a TiNbSi$_4$(311) slab [F222, no. 22] (slab: large) was studied in the study of adsorption in BEEF-vdW (on RPBE's structures), where its σ$_{BEEF}$-vdW(ΔE$_{ads}$(H)) equals 0.05 eV.

Within the study of adsorption in BEEF-vdW (on RPBE's structures), a Fe$_2$Ge(0001) slab [P$\bar{3}$m1, no. 164] (slab: large) is found to have a σ$_{BEEF}$-vdW(ΔE$_{ads}$(H)) of 0.08 eV, a σ$_{BEEF}$-vdW(ΔE$_{ads}$(Cl)) of 0.14 eV and a BEEF-vdW ensemble uncertainty in the adsorption energy difference between H and Cl of 0.13 eV.

a Ti$_2$ZnSb$_3$(001) slab [P$\bar{4}$m2, no. 115] (slab: large) was studied in the study of adsorption in BEEF-vdW (on RPBE's structures), where its σ$_{BEEF}$-vdW(ΔE$_{ads}$(H)) equals 0.20 eV, its BEEF-vdW ensemble standard deviation of the CH$_3$ adsorption energy equals 0.13 eV and its BEEF-vdW error estimate for the adsorption energy of H relative to that of CH$_3$ equals 0.12 eV.

a Cu$_3$ZnAl$_2$(11$\bar{2}$0) slab [P$\bar{3}$m1, no. 164] (slab: large) was studied in the study of adsorption in BEEF-vdW (on RPBE's structures), where its σ$_{BEEF}$-vdW(ΔE$_{ads}$(H)) equals 0.07 eV, its BEEF-vdW ensemble standard deviation of the CO adsorption energy equals 0.09 eV and its BEEF-vdW error estimate for the adsorption energy of H relative to that of CO equals 0.05 eV.

a Pd$_6$Pb$_2$B(111) slab [Fm$\bar{3}$m, no. 225] (slab: large) was studied in the study of adsorption in BEEF-vdW (on RPBE's structures), where its σ$_{BEEF}$-vdW(ΔE$_{ads}$(H)) equals 0.12 eV, its σ$_{BEEF}$-vdW(ΔE$_{ads}$(S)) equals 0.14 eV and its BEEF-vdW ensemble uncertainty in the adsorption energy difference between H and S equals 0.10 eV.

a NiCo$_3$Sn$_6$Te$_6$(02$\bar{2}$1) slab [R$\bar{3}$, no. 148] was studied in the study of adsorption in BEEF-vdW (on RPBE's structures), where its σ$_{BEEF}$-vdW(ΔE$_{ads}$(H)) equals 0.07 eV, its σ$_{BEEF}$-vdW(ΔE$_{ads}$(O)) equals 0.26 eV and its BEEF-vdW ensemble uncertainty in the adsorption energy difference between H and O equals 0.28 eV.

a ScZrN$_2$(110) slab [P4/mmm, no. 123] was studied in the study of adsorption in BEEF-vdW (on RPBE's structures), where its σ$_{BEEF}$-vdW(ΔE$_{ads}$(H)) equals 0.22 eV, its BEEF-vdW ensemble standard deviation of the OH adsorption energy equals 0.31 eV and its BEEF-vdW error estimate for the adsorption energy of H relative to that of OH equals 0.12 eV.

a ScAu$_2$Ga(130) slab [Cmcm, no. 63] (slab: large) was studied in the study of adsorption in BEEF-vdW (on RPBE's structures), where its σ$_{BEEF}$-vdW(ΔE$_{ads}$(H)) equals 0.05 eV, its σ$_{BEEF}$-vdW(ΔE$_{ads}$(S)) equals 0.14 eV and its BEEF-vdW ensemble uncertainty in the adsorption energy difference between H and S equals 0.14 eV.

Within the study of adsorption in BEEF-vdW (on RPBE's structures), a NaPd$_7$CdTlB$_2$(001) slab [Pmma, no. 51] (slab: large) is found to have a σ$_{BEEF}$-vdW(ΔE$_{ads}$(H)) of 0.13 eV, a BEEF-vdW ensemble standard deviation of the CO adsorption energy of 0.17 eV and a BEEF-vdW error estimate for the adsorption energy of H relative to that of CO of 0.17 eV.

a Hf$_4$AuH$_3$(001) slab [P$\bar{4}$m2, no. 115] (slab: large) was studied in the study of adsorption in BEEF-vdW (on RPBE's structures), where its σ$_{BEEF}$-vdW(ΔE$_{ads}$(H)) equals 0.12 eV, its σ$_{BEEF}$-vdW(ΔE$_{ads}$(S)) equals 0.23 eV and its BEEF-vdW ensemble uncertainty in the adsorption energy difference between H and S equals 0.17 eV.

a TiNbGaGe$_3$(130) slab [C2, no. 5] (slab: large) was studied in the study of adsorption in BEEF-vdW (on RPBE's structures), where its σ$_{BEEF}$-vdW(ΔE$_{ads}$(H)) equals 0.06 eV, its σ$_{BEEF}$-vdW(ΔE$_{ads}$(N)) equals 0.19 eV and its BEEF-vdW ensemble uncertainty in the adsorption energy difference between H and N equals 0.19 eV.

Within the study of adsorption in BEEF-vdW (on RPBE's structures), a Ge$_3$Ru$_2$O$_{10}$(100) slab [Cmmm, no. 65] (slab: large) is found to have a σ$_{BEEF}$-vdW(ΔE$_{ads}$(H)) of 0.13 eV, a BEEF-vdW ensemble standard deviation of the OH adsorption energy of 0.24 eV and a BEEF-vdW error estimate for the adsorption energy of H relative to that of OH of 0.30 eV.

Within the study of adsorption in BEEF-vdW (on RPBE's structures), a Ti$_2$GaAl$_4$Ge(31$\bar{2}$) slab [C2/m, no. 12] (slab: large) is found to have a σ$_{BEEF}$-vdW(ΔE$_{ads}$(H)) of 0.07 eV, a σ$_{BEEF}$-vdW(ΔE$_{ads}$(N)) of 0.35 eV and a BEEF-vdW ensemble uncertainty in the adsorption energy difference between H and N of 0.31 eV.

The (101) surface of Nb2VTe4 [C2/m] (slab: large) was studied in the study of adsorption in BEEF-vdW (on RPBE's structures), where its σ$_{BEEF}$-vdW(ΔE$_{ads}$(H)) equals 0.13 eV.

a MgPd$_2$Ga(110) slab [Fm$\bar{3}$m, no. 225] was studied in the study of adsorption in BEEF-vdW (on RPBE's structures), where its σ$_{BEEF}$-vdW(ΔE$_{ads}$(H)) equals 0.09 eV, its BEEF-vdW ensemble standard deviation of the CO adsorption energy equals 0.18 eV and its BEEF-vdW error estimate for the adsorption energy of H relative to that of CO equals 0.12 eV.

a Ti$_2$BN(010) slab [Cmcm, no. 63] was studied in the study of adsorption in BEEF-vdW (on RPBE's structures), where its σ$_{BEEF}$-vdW(ΔE$_{ads}$(H)) equals 0.09 eV.